Computed values

Q: What does r²SCAN give for a (010) slab of monoclinic Ag2CuSn [P21/m, monoclinic] (slab thickness = 9.1 Å)?
A: The mean NN distance is 2.699 angstrom, the geometric slab thickness excluding atomic radii is 7.161 angstrom and the minimum interatomic distance is 2.634 angstrom.

Q: What does GGA-PBEsol give for a (11-20) slab of rhombohedral VCoNiSi3 [R3m, rhombohedral] (slab thickness = 3.8 Å)?
A: The mean NN distance is 2.243 angstrom, the geometric slab thickness excluding atomic radii is 1.957 angstrom and the minimum interatomic distance is 2.200 angstrom.

Task: estimate the GGA-PBEsol result for monoclinic InAlSe3 [Cc, monoclinic].
Answer: average distance from In to its 4 nearest neighbors 2.610 angstrom

Q: What does GGA-PBE give for a (010) slab of orthorhombic TaWGeSi3 [Amm2, orthorhombic] (slab thickness = 6.9 Å)?
A: The density of states within about 0.2 eV of the Fermi energy is 0.672 states/eV per atom.